{"formula": "CdB2CSn", "sg": "Ima2, No. 46", "case": "pressure: 9 GPa", "xc": "DFT (PBEsol)", "volume [Å³ per atom]": 13.8}